Simulation summary

DD-r²SCAN gives H at an interstitial site neighboring an In atom occupying a Hf lattice site (H_i–In_Hf) in monoclinic hafnium dioxide (P21/c) (most stable configuration of each charge state) (remark: the supercell may bias an open shell's anisotropy; not checked against measurements) a lowest principal value of the elastic dipole (positive if it expands the crystal) (charge +1, Fermi level at the valence band top) of 2.6 eV, a middle principal value of the elastic dipole (positive if it expands the crystal) (charge +1, Fermi level at the valence band top) of 8.4 eV and a highest principal value of the elastic dipole (positive if it expands the crystal) (charge +1, Fermi level at the valence band top) of 9.2 eV.
DFT-HSE06 predicts that a native C interstitial neighboring a vanadium atom occupying a Si lattice site in 4H-silicon carbide (P63mc) (most stable configuration of each charge state) (remark: not checked against measurements) has a lowest principal value of the elastic dipole (positive if it expands the crystal) (charge -1, Fermi level at the valence band top) of 11.4 eV, a middle principal value of the elastic dipole (positive if it expands the crystal) (charge -1, Fermi level at the valence band top) of 11.4 eV and a highest principal value of the elastic dipole (positive if it expands the crystal) (charge -1, Fermi level at the valence band top) of 36.5 eV.
DD-r²SCAN gives a native O interstitial neighboring a Mo atom occupying an In lattice site (O_i–Mo_In) in cubic indium sesquioxide (most stable configuration of each charge state) (remark: not checked against measurements) a lowest principal value of the elastic dipole (positive if it expands the crystal) (charge +1, Fermi level at the valence band top) of -2.4 eV, a middle principal value of the elastic dipole (positive if it expands the crystal) (charge +1, Fermi level at the valence band top) of 3.1 eV and a highest principal value of the elastic dipole (positive if it expands the crystal) (charge +1, Fermi level at the valence band top) of 5.4 eV.
DFT-r2SCAN predicts that a S atom occupying an As lattice site neighboring a C atom occupying an As lattice site (S_As–C_As) in zinc-blende gallium(III) arsenide (F-43m) (most stable configuration of each charge state) has a lowest principal value of the elastic dipole (positive if it expands the crystal) (charge 0) of -14.1 eV, a middle principal value of the elastic dipole (positive if it expands the crystal) (charge 0) of -14.1 eV and a highest principal value of the elastic dipole (positive if it expands the crystal) (charge 0) of -12.3 eV.
DD-r²SCAN predicts that F at an interstitial site neighboring a Hf atom occupying a Si lattice site (F_i–Hf_Si) in alpha-quartz silicon dioxide (P3221) (most stable configuration of each charge state) (remark: not checked against measurements) has a lowest principal value of the elastic dipole (positive if it expands the crystal) (charge -1, Fermi level at the valence band top) of 4.6 eV, a middle principal value of the elastic dipole (positive if it expands the crystal) (charge -1, Fermi level at the valence band top) of 8.2 eV and a highest principal value of the elastic dipole (positive if it expands the crystal) (charge -1, Fermi level at the valence band top) of 17.2 eV.